DFT results

Q: What does RPBE at r2SCAN's lattice give for the C–Ta complex (C_O–Ta_Hf) in HfO2 in #29 (defect charge -1, O site with CN = 4, C1 point symmetry)?
A: The carbon–tantalum bond distance in the defect center is 1.940 Å.

Q: What does r2SCAN give for the C–Ta complex (C_O–Ta_Hf) in ordered Hf0.5Zr0.5O2 in #7 (polar ortho. phase, Hf and Zr (001) planes stacked alternately, O site of coordination number 4, net charge -1, C1 defect symmetry)?
A: The carbon–tantalum bond distance in the defect center is 1.946 Å and the total magnetic moment (spin contribution) is 0 Bohr magnetons.